First-principles data

## NbRu₅NiAl₅ (I4̄m2)
HSE06 hybrid DFT results
density of states N(E) averaged over approximately EF ± 0.4 eV: 0.290 states/eV per atom

## Au₆CuAgSn₆ (R3)
r2SCAN meta-GGA results
density of states N(E) averaged over approximately EF ± 0.4 eV: 0.337 states/eV per atom
energy relative to the composition-weighted average of Au₃AgSn₃ and Au₃CuSn₃ in their R3̄ forms: 0.825 meV per atom